DFT results

* fluorite-type cobalt disilicide [Fm-3m, no. 225], interstitial He atom (He<sub>i</sub>), in the lowest form on its migration path: r²SCAN (remark: not checked against measurements) relaxation volume ΔV<sub>rel</sub> 3.8 Å3
* NiSi [Pnma], Ge on Si's site: r²SCAN point-defect relaxation volume from a 192-site supercell calculation 2.7 Å3, nearest defect atom–Ni distance 2.31 angstrom, Q<sub>Bader</sub>(Ge), defect atom 0.20 e
* diamond cubic Si [Fd-3m], As on Si's site next to C on Si's site, in its lowest form at each charge: HSE06 (remark: the pair may not be bound) ΔV<sub>rel</sub> (q = +1, E<sub>F</sub> = E<sub>V</sub>) -21.5 Å3, relaxation volume at charge +1, Fermi level at the bottom of the conduction band -24.3 Å3, dE_f/dε_∥ ((001) biaxial strain, tension positive, charge state +1, E<sub>F</sub> = E<sub>VBM</sub>) 165 meV/%, dE_f/dε for uniaxial stress ∥ [110] (ε > 0 in tension, q = +1, E<sub>F</sub> = E<sub>VBM</sub>, min. over orientations) 73 meV/%, max. dE_f/dε over orientations (uniaxial stress ∥ [110], tensile ε > 0, q = +1, E<sub>F</sub> = E<sub>VBM</sub>) 82 meV/%
* AlZr [Cmcm, no. 63], interstitial O atom (O<sub>i</sub>): r²SCAN point-defect relaxation volume from a 192-site supercell calculation 2.7 Å3, nearest defect atom–Zr distance 2.18 angstrom